## acidic Si–O hydrolysis (cluster: Si(OH)F2-OSiH3, model for: SiO2, etchant: aq. H3O⁺), 6 further explicit waters, etchant at 1 mol/L, associative path
ωB97M-V/SMD//B3LYP-D4 results
remark: this method missed its lab check; probably too high, as the hydronium must stay beside the bond
Gibbs energy barrier at 25 °C (largest rise from the reactants or any minimum reached first): 59.9 kJ/mol
log10 of the Eyring rate per bond in s⁻¹ (25 °C, 1 mol/L of etchant): 2.3
log10 of the second-order Eyring rate constant per bond in L mol⁻¹ s⁻¹ (25 °C, dilute limit): 2.3

## bare diamond(100), with symmetric dimers (2×1), C atom (in C8H23HfN4; bonded to 3 H and N; one of 7 alike) of reacted Hf(NMe2)4 (split into C8H23HfN4 (on C) and H (on C)), coverage 0.99 per nm²
HSE06 ΔSCF on r2SCAN+rVV10 geometries results
remark: its lab check passed, but had no case like this; other products may be lower
core-level C 1s binding energy (from the vacuum level of the adsorbate-free surface, calibrated to one measured line): 291.02 eV
core-level C 1s binding-energy shift (relative to the substrate's own line): 0.02 eV

## shorted FeCAP made of (001)-oriented Pca21 HfO2 and Zr(0001) electrodes, 8 cation planes thick, hcp Zr strained to fit the film, abrupt single-domain model, polarization counted from cubic fluorite
r2SCAN+rVV10 results
remark: the same calculation in HSE06 missed its lab check; the electrode is strained by up to 7.1%; an electrode reconstructed
electron barrier (interface that the polarization points away from): 1.08 eV
electron barrier (interface that the polarization points toward): 1.31 eV
hole barrier (interface that the polarization points away from): 3.89 eV
hole barrier (interface that the polarization points toward): 3.66 eV

## an extra O atom in amorphous Ni50Ta50, mean over cells, at the highest saddle of the easiest endless path
r²SCAN results
remark: a learned potential made the glass
distance from O to the nearest host atom: 1.90 Å
coordination number of O: 4

## atomic H adsorbed on Ru(0001) precovered with 1.9 (MeCp) per nm², 1.59 nm² cell
rev-vdW-DF2 results
remark: this method missed its lab check on clean surfaces; the clean surface's cell may differ in width
change in adsorption energy from the clean surface (positive if weaker): -0.05 eV

## a-In2O3, O atom (bonded to 4 In; 2.82 Å from the defect) at interstitial H (charge -1; as a hydroxyl; nearest metals In at 2.5 Å, In at 2.7 Å, In at 2.8 Å, In at 2.9 Å and In at 2.9 Å)
HSE06 on r2SCAN geometries results
remark: such values missed their lab check; a learned potential made the glass; it may ionize in a larger cell; metals trap two of the electrons, and in HSE06 such forms are almost never as stable as charge +1; includes a lasting rearrangement of the glass
quadrupole coupling C_Q of ¹⁷O: -1.89 MHz

## H2 adsorbed on silicon-terminated PtSi(011) (lattice axes b < a < c) with a precoverage of 6.3 Cl per nm², 1.58 nm² cell
RPBE//rev-vdW-DF2 results
remark: the same calculation in rev-vdW-DF2 missed its lab check on clean surfaces
adsorption energy (negative if bound): 0.00 eV

## wurtzite GaN [P63mc], F on N's site next to Fe on Ga's site, charge +2, Cs symmetry, atom: the defect's F, with 1 Fe and 3 Ga as neighbours
PBEsol at r2SCAN's lattice results
single-atom (Einstein) wavenumber (stiffest axis, with all other atoms held, 72-site cell, one k-point): 258 cm-1